Simulation summary

formula & space group & method & compression modulus [GPa] \\
\hline
P₄Si₂Ta & R3m & r²SCAN+D4 & 53 \\
Ca₄N₃Zr & R3̄m & DFT (r2SCAN) & 61 \\
GdCmCd₄ & P6/mmm & DFT (r2SCAN) & 56 \\
VOCl & I4/m & r²SCAN+U & 67 \\
RuSc₂Tc & Fm3̄m & DFT (r2SCAN) & 145 \\
I₄Na₂Zn & Pnma & r²SCAN+rVV10 & 15 \\
Al₂Fe₂O₉Sb₂ & Pbam & r²SCAN+U & 111 \\
BiO₄Sc & P2/c & r²SCAN+rVV10 & 153 \\
Al₂GaZn & R3̄m & r²SCAN+rVV10 & 85 \\
Al₁₁Cu₅Li₁₆ & F4̄3m & DFT (r2SCAN) & 53 \\
Ti4B4CN & R-3m & DFT (r2SCAN) & 262 \\
La₂Mg₂Y & I4/mmm & DFT (PBEsol) & 32 \\
BeP₂Sn & I4̄2d & DFT (r2SCAN) & 79 \\
Pb3Bi2Te6 & C2/m & r²SCAN+rVV10 & 32 \\
Re₄Ta₅V & P4/mmm & DFT (PBEsol) & 281 \\
C₃Hf₄N & R3̄m & DFT (r2SCAN) & 252 \\